First-principles data

NbAu (space group Cmme); HSE06; D(E) averaged from about 0.2 eV below to about 0.2 eV above EF 0.550 states/eV per atom; mean Fermi velocity ⟨vF⟩ 5.642 10⁵ m/s
MgTi2Zn (space group P4mm); vdW-DF2; D(E) averaged from about 0.2 eV below to about 0.2 eV above EF 1.089 states/eV per atom; mean Fermi velocity ⟨vF⟩ 2.280 10⁵ m/s
tetragonal ZnHfSc2N (space group #123), same cell size and shape as Sc2TiZnN; HSE06; D(E) averaged from about 0.2 eV below to about 0.2 eV above EF 0.276 states/eV per atom
C40 VSi2, +2.25% shear, axes [11-20] and [1-100]; PBEsol; D(E) averaged from about 0.2 eV below to about 0.2 eV above EF 0.586 states/eV per atom; strain-induced change in total energy 3.302 meV atom⁻¹; shearing stress 3.769 GPa
tetragonal CuRuBaGe2 (space group #119); HSE06; D(E) averaged from about 0.2 eV below to about 0.2 eV above EF 0.419 states/eV per atom; isotropic shear modulus μ (Hill approximation) 29.07 GPa; aggregate Young's modulus Y (VRH) 75.37 GPa; elastic stiffness constant C11 110.4 GPa; elastic stiffness constant C12 40.77 GPa; elastic stiffness constant C13 52.36 GPa
tetragonal Pt4Sb (space group #87); LDA; D(E) averaged from about 0.2 eV below to about 0.2 eV above EF 0.910 states/eV per atom
HfNiCuIn (space group F-43m); LDA; D(E) averaged from about 0.2 eV below to about 0.2 eV above EF 0.400 states/eV per atom; mean Fermi velocity ⟨vF⟩ 4.541 10⁵ m/s
cubic Sc6Mg2O (space group #225); MS1; D(E) averaged from about 0.2 eV below to about 0.2 eV above EF 0.939 states/eV per atom
cubic SnRuMn2 (space group #216), -1.5% isotropic strain within the (111) plane; HISS; D(E) averaged from about 0.2 eV below to about 0.2 eV above EF 0.285 states/eV per atom; spin polarisation near the Fermi level 42.97 %; max. atomic spin moment ms 4.278 Bohr magnetons
orthorhombic YSi (space group #63), same cell size and shape as YGa; PBEsol; D(E) averaged from about 0.2 eV below to about 0.2 eV above EF 0.602 states/eV per atom; mean Fermi velocity ⟨vF⟩ 4.030 10⁵ m/s
orthorhombic Cu2PtTi (space group #63); SOGGA11; D(E) averaged from about 0.2 eV below to about 0.2 eV above EF 1.024 states/eV per atom
monoclinic TaHfMg2N4 (space group #10); MS-PBEl; D(E) averaged from about 0.2 eV below to about 0.2 eV above EF 0.193 states/eV per atom
NiAs-type CuSn, +2.4% isotropic strain within the (10-10) plane; WC; D(E) averaged from about 0.2 eV below to about 0.2 eV above EF 0.341 states/eV per atom; mean Fermi velocity ⟨vF⟩ 11.34 10⁵ m/s
orthorhombic ZnNi4La (space group #65); LDA (VWN); D(E) averaged from about 0.2 eV below to about 0.2 eV above EF 0.666 states/eV per atom
W2Ni (space group I4/mcm); AM05; D(E) averaged from about 0.2 eV below to about 0.2 eV above EF 1.001 states/eV per atom
triclinic BiIrSr2O6 (space group #2); LDA (remark: not the ground state); D(E) averaged from about 0.2 eV below to about 0.2 eV above EF 0.615 states/eV per atom; spin polarisation near the Fermi level -15.22 %; max. atomic spin moment ms 0.435 Bohr magnetons
tetragonal Cu3AuSc4 (space group #123); PBEsol; D(E) averaged from about 0.2 eV below to about 0.2 eV above EF 0.702 states/eV per atom; isotropic shear modulus μ (Hill approximation) 43.36 GPa; aggregate Young's modulus Y (VRH) 114.1 GPa; elastic stiffness constant C11 164.5 GPa; elastic stiffness constant C12 60.26 GPa; elastic stiffness constant C13 83.36 GPa
tetragonal SnCd4S5 (space group #139); TM; D(E) averaged from about 0.2 eV below to about 0.2 eV above EF 0.101 states/eV per atom
tetragonal AgMgBaGe2 (space group #119); LDA; D(E) averaged from about 0.2 eV below to about 0.2 eV above EF 0.274 states/eV per atom
orthorhombic VTi2Si2Ge (space group #65); LDA; D(E) averaged from about 0.2 eV below to about 0.2 eV above EF 0.635 states/eV per atom
ScHfN2 (space group R-3m); GAM; D(E) averaged from about 0.2 eV below to about 0.2 eV above EF 0.233 states/eV per atom; mean Fermi velocity ⟨vF⟩ 8.309 10⁵ m/s; ħω_p (directional average) 6.520 eV; ab-plane unscreened plasma frequency 6.480 eV; Drude plasma energy ħω_p along the c axis 6.599 eV; orientation-averaged ρλ product 10.65 10⁻¹⁶ Ω m²
tetragonal Ta2Si (space group #140), +1.2% [100] uniaxial strain; OFR2; D(E) averaged from about 0.2 eV below to about 0.2 eV above EF 0.544 states/eV per atom; strain-induced change in total energy 1.552 meV atom⁻¹; uniaxial tensile stress (negative in compression) 2.837 GPa
tetragonal CaMgGe2Al (space group #119); MS1; D(E) averaged from about 0.2 eV below to about 0.2 eV above EF 0.316 states/eV per atom
tetragonal HgPb3Se4 (space group #123); PBEsol; D(E) averaged from about 0.2 eV below to about 0.2 eV above EF 0.189 states/eV per atom; isotropic shear modulus μ (Hill approximation) 23.35 GPa; aggregate Young's modulus Y (VRH) 61.43 GPa; elastic stiffness constant C11 83.34 GPa; elastic stiffness constant C12 51.54 GPa; elastic stiffness constant C13 29.90 GPa